First-principles data

cluster of 2 Re atoms on W(110) (lowest form found, unreacted with the surface) was studied in DFT (PBEsol) (remark: the same calculation in r2SCAN+rVV10 missed its lab check), where its Eb/n relative to isolated adatoms (positive = attractive) equals -0.02 eV, its single-atom removal energy, referenced to an isolated adatom on the surface equals -0.04 eV, its E/atom above the bulk metal equals 1.18 eV and its cohesive energy per atom of the adsorbed cluster, including its bonding to the surface, vs. free atoms (positive = bound) equals 7.60 eV.

cluster of 4 Pt atoms on Ta(110) (lowest form found, unreacted with the surface) was studied in r2SCAN+rVV10 (remark: this method missed its lab check), where its Eb/n relative to isolated adatoms (positive = attractive) equals -0.03 eV, its single-atom removal energy, referenced to an isolated adatom on the surface equals 0.03 eV, its E/atom above the bulk metal equals -1.43 eV, its cohesive energy per atom of the adsorbed cluster, including its bonding to the surface, vs. free atoms (positive = bound) equals 7.54 eV and its fragmentation energy into adsorbed clusters of 2 and 2 atoms equals 0.13 eV.

a cluster of 4 Bi atoms on the bare AlN(10-10) surface (lowest form found, unreacted with the surface) was studied in DFT (PBEsol) (remark: the same calculation in r2SCAN+rVV10 missed its lab check), where its Eb/n relative to isolated adatoms (positive = attractive) equals 0.95 eV, its single-atom removal energy, referenced to an isolated adatom on the surface equals 1.48 eV, its cohesive energy per atom of the adsorbed cluster, including its bonding to the surface, vs. free atoms (positive = bound) equals 3.15 eV and its fragmentation energy into adsorbed clusters of 2 and 2 atoms equals 0.66 eV.

Within RPBE, a 6-atom Cu cluster on bare ZrN(100) (lowest form found, unreacted with the surface) (remark: the same calculation in r2SCAN+rVV10 missed its lab check) is found to have an Eb/n relative to isolated adatoms (positive = attractive) of 0.55 eV, a single-atom removal energy, referenced to an isolated adatom on the surface of 0.91 eV, an E/atom above the bulk metal of 0.69 eV, a cohesive energy per atom of the adsorbed cluster, including its bonding to the surface, vs. free atoms (positive = bound) of 2.35 eV, a fragmentation energy into adsorbed clusters of 4 and 2 atoms of 1.41 eV and a fragmentation energy into adsorbed clusters of 3 and 3 atoms of 1.65 eV.

Within DFT (PBEsol), cluster of 2 Zn atoms on Ru(0001) (lowest form found, unreacted with the surface) (remark: the same calculation in r2SCAN+rVV10 missed its lab check) is found to have an Eb/n relative to isolated adatoms (positive = attractive) of 0.01 eV, a single-atom removal energy, referenced to an isolated adatom on the surface of 0.01 eV, an E/atom above the bulk metal of -0.40 eV and a cohesive energy per atom of the adsorbed cluster, including its bonding to the surface, vs. free atoms (positive = bound) of 1.98 eV.

Within r2SCAN+rVV10, cluster of 6 Pt atoms on Mo(110) (lowest form found, unreacted with the surface) (remark: this method missed its lab check) is found to have an Eb/n relative to isolated adatoms (positive = attractive) of 0.20 eV, a single-atom removal energy, referenced to an isolated adatom on the surface of 0.30 eV, an E/atom above the bulk metal of -0.76 eV, a cohesive energy per atom of the adsorbed cluster, including its bonding to the surface, vs. free atoms (positive = bound) of 6.87 eV, a fragmentation energy into adsorbed clusters of 4 and 2 atoms of 0.56 eV and a fragmentation energy into adsorbed clusters of 3 and 3 atoms of 0.58 eV.

Within rev-vdW-DF2, a 3-atom Cu cluster on Ge(100)-(2×1), with one H on each dimer atom (lowest form found, unreacted with the surface) (remark: the same calculation in r2SCAN+rVV10 missed its lab check; an atom lies within the surface; includes the cost of raising sunken adatoms to the surface; rests on an intact structure that is metastable against reacting with the surface; the flat form isn't level) is found to have an Eb/n relative to isolated adatoms (positive = attractive) of 0.56 eV and a single-atom removal energy, referenced to an isolated adatom on the surface of 0.85 eV.

Within RPBE, cluster of 2 Ag atoms on Co(0001) (lowest form found, unreacted with the surface) (remark: the same calculation in r2SCAN+rVV10 missed its lab check) is found to have an Eb/n relative to isolated adatoms (positive = attractive) of 0.03 eV, a single-atom removal energy, referenced to an isolated adatom on the surface of 0.05 eV, an E/atom above the bulk metal of 0.04 eV and a cohesive energy per atom of the adsorbed cluster, including its bonding to the surface, vs. free atoms (positive = bound) of 1.98 eV.

a 2-atom iridium nucleus on the surface of monolayer WS2 (lowest form found, unreacted with the surface) was studied in HSE06+D3(BJ)//r2SCAN+rVV10 (remark: the same calculation in r2SCAN+rVV10 missed its lab check; rests on an intact structure that is metastable against reacting with the surface; the flat form isn't level), where its Eb/n relative to isolated adatoms (positive = attractive) equals 0.37 eV, its single-atom removal energy, referenced to an isolated adatom on the surface equals 0.73 eV and its cohesive energy per atom of the adsorbed cluster, including its bonding to the surface, vs. free atoms (positive = bound) equals 3.11 eV.

a 3-atom tungsten cluster adsorbed on the (2×1)-reconstructed Si(100) surface passivated by one NH2 and one H per dimer, with all NH2 aligned on one side of the row (lowest form found, including any reaction with the surface) was studied in DFT (PBEsol) (remark: the same calculation in r2SCAN+rVV10 missed its lab check; an atom lies within the surface; includes the cost of raising sunken adatoms to the surface; it reacts with the surface, and a lower structure may well be missing), where its Eb/n relative to isolated adatoms (positive = attractive) equals 1.09 eV.

cluster of 5 Ta atoms on Cu(111) (lowest form found, unreacted with the surface) was studied in r2SCAN+rVV10 (remark: this method missed its lab check), where its Eb/n relative to isolated adatoms (positive = attractive) equals 2.23 eV, its single-atom removal energy, referenced to an isolated adatom on the surface equals 2.77 eV, its E/atom above the bulk metal equals 2.00 eV and its cohesive energy per atom of the adsorbed cluster, including its bonding to the surface, vs. free atoms (positive = bound) equals 6.31 eV.

a 3-atom Ti cluster on α-cristobalite SiO2(101) with 4.9 F per nm² (lowest form found, unreacted with the surface) was studied in rev-vdW-DF2 (remark: the same calculation in r2SCAN+rVV10 missed its lab check; rests on an intact structure that is metastable against reacting with the surface), where its Eb/n relative to isolated adatoms (positive = attractive) equals 2.47 eV, its single-atom removal energy, referenced to an isolated adatom on the surface equals 3.17 eV, its E/atom above the bulk metal equals 2.64 eV and its cohesive energy per atom of the adsorbed cluster, including its bonding to the surface, vs. free atoms (positive = bound) equals 2.74 eV.

Within DFT (PBEsol), a 5-atom Cu cluster on bare TiN(111), ending in Ti (lowest form found, unreacted with the surface) (remark: the same calculation in r2SCAN+rVV10 missed its lab check; a larger cell may hold a lower, longer shape; the program warned about an electronic state; the slab's magnetism may be an artefact) is found to have an Eb/n relative to isolated adatoms (positive = attractive) of 0.26 eV and a single-atom removal energy, referenced to an isolated adatom on the surface of 0.37 eV.

a 5-atom Cu cluster on bare β-Mo2N(001) (lowest form found, unreacted with the surface) was studied in RPBE (remark: the same calculation in r2SCAN+rVV10 missed its lab check; a cluster changed between flat and heaped in this method), where its Eb/n relative to isolated adatoms (positive = attractive) equals 0.14 eV, its single-atom removal energy, referenced to an isolated adatom on the surface equals 0.43 eV, its E/atom above the bulk metal equals 0.27 eV and its cohesive energy per atom of the adsorbed cluster, including its bonding to the surface, vs. free atoms (positive = bound) equals 2.77 eV.

Within DFT (PBEsol), a 6-atom Ti cluster on Ir(111) (lowest form found, unreacted with the surface) (remark: the same calculation in r2SCAN+rVV10 missed its lab check; a larger cell may hold a lower, longer shape) is found to have an Eb/n relative to isolated adatoms (positive = attractive) of -0.52 eV, a single-atom removal energy, referenced to an isolated adatom on the surface of -0.57 eV, an E/atom above the bulk metal of -0.84 eV, a cohesive energy per atom of the adsorbed cluster, including its bonding to the surface, vs. free atoms (positive = bound) of 6.66 eV, a fragmentation energy into adsorbed clusters of 4 and 2 atoms of -1.07 eV and a fragmentation energy into adsorbed clusters of 3 and 3 atoms of -1.26 eV.

a 5-atom Au cluster on hydroxylated α-Al2O3(0001), with 15.3 bridging OH per nm² (lowest form found, unreacted with the surface) was studied in DFT (PBEsol) (remark: the same calculation in r2SCAN+rVV10 missed its lab check; a larger cell may hold a lower, longer shape), where its Eb/n relative to isolated adatoms (positive = attractive) equals 1.42 eV, its single-atom removal energy, referenced to an isolated adatom on the surface equals 1.25 eV, its E/atom above the bulk metal equals 1.47 eV, its cohesive energy per atom of the adsorbed cluster, including its bonding to the surface, vs. free atoms (positive = bound) equals 2.27 eV and its fragmentation energy into adsorbed clusters of 3 and 2 atoms equals 1.33 eV.

a cluster of 4 Sn atoms on the bare GaN(10-10) surface (lowest form found, unreacted with the surface) was studied in r2SCAN+rVV10 (remark: this method missed its lab check), where its Eb/n relative to isolated adatoms (positive = attractive) equals 0.73 eV, its single-atom removal energy, referenced to an isolated adatom on the surface equals 1.24 eV, its cohesive energy per atom of the adsorbed cluster, including its bonding to the surface, vs. free atoms (positive = bound) equals 3.57 eV and its fragmentation energy into adsorbed clusters of 2 and 2 atoms equals 1.55 eV.

a 2-atom Pt cluster on a free monolayer of MoS2, with one top S in 16 missing (lowest form found, unreacted with the surface) was studied in r2SCAN+rVV10 (remark: this method missed its lab check; each separated part has a vacancy of its own; a much lower form may have been missed; the flat form isn't level), where its Eb/n relative to isolated adatoms (positive = attractive) equals -1.19 eV and its single-atom removal energy, referenced to an isolated adatom on the surface equals -2.37 eV.

a 2-atom Cu cluster on bare MgO(100) (lowest form found, unreacted with the surface) was studied in DFT (PBEsol) (remark: the same calculation in r2SCAN+rVV10 missed its lab check), where its Eb/n relative to isolated adatoms (positive = attractive) equals 0.81 eV, its single-atom removal energy, referenced to an isolated adatom on the surface equals 1.62 eV, its E/atom above the bulk metal equals 2.04 eV and its cohesive energy per atom of the adsorbed cluster, including its bonding to the surface, vs. free atoms (positive = bound) equals 2.04 eV.

Within r2SCAN+rVV10, cluster of 6 Ni atoms on Ag(111) (lowest form found, unreacted with the surface) (remark: this method missed its lab check) is found to have an Eb/n relative to isolated adatoms (positive = attractive) of 0.87 eV, a single-atom removal energy, referenced to an isolated adatom on the surface of 1.06 eV, an E/atom above the bulk metal of 1.37 eV, a cohesive energy per atom of the adsorbed cluster, including its bonding to the surface, vs. free atoms (positive = bound) of 3.48 eV, a fragmentation energy into adsorbed clusters of 4 and 2 atoms of 1.85 eV and a fragmentation energy into adsorbed clusters of 3 and 3 atoms of 1.57 eV.

Within rev-vdW-DF2, Cu_6/α-MoO3(010) (clean surface) (lowest form found, unreacted with the surface) (remark: the same calculation in r2SCAN+rVV10 missed its lab check; may include a change of the surface itself) is found to have an Eb/n relative to isolated adatoms (positive = attractive) of 0.02 eV, an E/atom above the bulk metal of 0.87 eV, a cohesive energy per atom of the adsorbed cluster, including its bonding to the surface, vs. free atoms (positive = bound) of 2.73 eV, a fragmentation energy into adsorbed clusters of 4 and 2 atoms of -0.33 eV and a fragmentation energy into adsorbed clusters of 3 and 3 atoms of 0.72 eV.

Within DFT (PBEsol), a 3-atom Cu cluster on bare InP(110) (lowest form found, unreacted with the surface) (remark: the same calculation in r2SCAN+rVV10 missed its lab check; an atom lies within the surface; may include a change of the surface itself; includes the cost of raising sunken adatoms to the surface; rests on an intact structure that is metastable against reacting with the surface; the flat form isn't level) is found to have an Eb/n relative to isolated adatoms (positive = attractive) of 0.37 eV and a single-atom removal energy, referenced to an isolated adatom on the surface of 0.33 eV.

Within r2SCAN+rVV10, a 2-atom Rh cluster on β-Si3N4(0001) with 6.0 Si-H and 6.0 NH per nm² (lowest form found, including any reaction with the surface) (remark: this method missed its lab check; it reacts with the surface, and a lower structure may well be missing) is found to have an Eb/n relative to isolated adatoms (positive = attractive) of 0.61 eV, an E/atom above the bulk metal of 2.13 eV and a cohesive energy per atom of the adsorbed cluster, including its bonding to the surface, vs. free atoms (positive = bound) of 3.66 eV.

Within DFT (PBEsol), an adsorbed Mo4 cluster on the basal plane of monolayer 1T-HfS2 (lowest form found, unreacted with the surface) (remark: the same calculation in r2SCAN+rVV10 missed its lab check; rests on an intact structure that is metastable against reacting with the surface) is found to have an Eb/n relative to isolated adatoms (positive = attractive) of 0.33 eV, a single-atom removal energy, referenced to an isolated adatom on the surface of 1.53 eV, an E/atom above the bulk metal of 2.16 eV, a cohesive energy per atom of the adsorbed cluster, including its bonding to the surface, vs. free atoms (positive = bound) of 4.96 eV and a fragmentation energy into adsorbed clusters of 2 and 2 atoms of 3.14 eV.